With PBEsol, we obtain for tetragonal BaO2 [#139] (uniaxial [110] strain of +3%) a mean transverse strain ε_trans of -0.608 %. With MACE-MPA-0 (machine-learned potential), we obtain for Li3NbS4 [#215] a cell volume per atom of 29.1 Å^3/atom. With r2SCAN+rVV10, we obtain for Ge2VSbSe5 [#156] (remark: doubtful: it includes the strain energy of another functional's geometry) a heat of formation of -0.37 eV per atom. Calculations on K5RbS6 [#38] (-4.5% equibiaxial strain in (100), other strain components zero) with PBE+D3 yield a calculated band gap of 1.37 eV.